Calculated properties

formula, symmetry, system, method, remark, result
"bare CoSi2(111), ending in a Si-Co-Si trilayer", -, "O atom (bonded to C, and to Si of the surface) of intact adsorbed HCOOH, coverage 0.91 per nm²", PBEsol ΔSCF on r2SCAN+rVV10 geometries, "its lab check passed, but had no case like this; at best metastable, as a reacted form is lower", "O 1s BE (vs. EF, one-point calibration to experiment) 533.10 eV"
orthorhombic Ca₃Ga₅, Cmcm, "r2SCAN structure, axes a < b < c", HSE06 + Boltzmann transport with a constant mean free path, the same calculation in r2SCAN missed its lab check; so anisotropic that a polycrystal's value can lie far from the mean, 1/(e·abs(mean RH)) at 295 K 1.31 ×10²² cm⁻³; μH/λ at 295 K (mean free path λ in nm) 1.48 cm²/Vs
the reaction Ir(CH2CHCHCH2)(Cp)* + H* → Ir(CH2CHCHCH2)* + CpH* on Ir(111), -, -, RPBE//rev-vdW-DF2, this method puts whole depositions too far uphill, reaction energy with each species adsorbed separately -1.94 eV
short-circuited TiN(001)/PbTiO₃(001)/TiN(001) heterostructure with PbTiO₃ in the tetragonal P4mm phase, -, "16 cation planes thick, ending in TiO2 below and PbO above, rock-salt TiN strained to fit the film, abrupt single-domain model, polarized away from the top interface", LDA on r2SCAN+rVV10 geometries, "not checked against measurements; the electrode is strained by up to 8.1%; sensitive to the k-mesh; carriers spilled into the film in r2SCAN+rVV10, so barriers and fields reflect a pinned band edge, not the interface", Ez in the film (+z along the out-of-plane polarization) -0.8 MV/cm